Within DFT (r2SCAN), C40 VSi₂ (space group P6₂22) is found to have a density of states N(E) averaged over approximately E_F ± 0.2 eV of 0.548 states/eV per atom. The (010) surface of Bi2Sb2Se3Te3 (space group Cm) (8.4 Å film) was studied in DFT (PBE), where its EA equals 4.1 eV. The (010) facet of orthorhombic Ni₂Si (3.7-Å-thick slab) was studied in DFT (PBE), where its density of states N(E) averaged over approximately E_F ± 0.2 eV equals 0.973 states/eV per atom. Within DFT (PBE), the (11-20) surface of RuCoAl4 (space group R-3m) (8.1 Å film) is found to have a surface energy σ of 1.5 J m⁻². Within DFT (PBEsol), a substitutional Fe impurity at the Ru site (Fe_Ru) in RuAl₂ (space group I4/mmm) (doped at 1 in 9, biaxially strained by -0.5% in the (001) plane) is found to have a cell parameter a of 3.111 Å, a c lattice constant of 8.429 Å, an average bond length at the dopant site (14 nearest neighbors) of 2.755 Å and a volumetric strain based on volume per atom of -0.392 %. Within MEAM (force field), CoCu (space group P6̄m2) is found to have a lowest ω_opt(Γ) (< 0 if imaginary) of 128.6 cm-1. An ultrathin sheet of ordered HfSe₁.₅S₀.₅ (space group Cm) (1-layer-thick film) was studied in PBE+D3(BJ), where its ionization potential equals 5.6 eV. Within DFT (LDA), the (11-20) surface of GaAlAsSb (space group P3m1) (4.2 Å film) is found to have an EA of 3.8 eV.